First-principles data

When a sheet of MoSeTe (Cm) (3 layers) is calculated with r2SCAN+rVV10 (remark: doubtful), the valence band maximum below the vacuum level is 4.4 eV.

We ran PBE+D3(BJ) on the (110) surface of LiAgTe (F-43m) (4.6 Å film) and found that its valence band maximum below the vacuum level is 4.4 eV.

We ran HSE06@PBE on the (100) Ge1 N2 O1 Si1 surface (P21) (19.1 Å slab) and found that its valence band maximum below the vacuum level is 7.7 eV.

When P on the S site (PS) in a sheet of moly disulfide (MoS2) (doped with 7.14% phosphorus) is calculated with GGA-PBEsol, the valence band maximum below the vacuum level is 5.9 eV.